Computed values

## BiSnIn (R3m)
anisotropic Eliashberg theory in PBEsol results
superconducting transition temperature from anisotropic Eliashberg theory: 5.8 K

## B4CN2 (Imma)
anisotropic Eliashberg theory in PBEsol results
superconducting transition temperature from anisotropic Eliashberg theory: 0.8 K

## Sc$_2$LiO$_3$ (P-3m1)
anisotropic Eliashberg theory in PBEsol results
superconducting transition temperature from anisotropic Eliashberg theory: 15.0 K

## Pb3Sn (P63/m)
anisotropic Eliashberg theory in PBEsol results
remark: relaxed again into space group P6_3/mmc
superconducting transition temperature from anisotropic Eliashberg theory: 5.7 K

## NbZrC$_2$ (P4/nmm)
anisotropic Eliashberg theory in PBEsol results
superconducting transition temperature from anisotropic Eliashberg theory: 11.0 K

## TiNbRu2 (Fm-3m)
anisotropic Eliashberg theory in PBEsol results
superconducting transition temperature from anisotropic Eliashberg theory: 18.5 K

## cubic antiperovskite ZnNi$_3$N
anisotropic Eliashberg theory in PBEsol results
superconducting transition temperature from anisotropic Eliashberg theory: 12.0 K
experimental value: superconducting temperature 3 K (perovskite, approximate)

## LiZn2SnO4 (I-42m)
anisotropic Eliashberg theory in PBEsol results
superconducting transition temperature from anisotropic Eliashberg theory: 10.3 K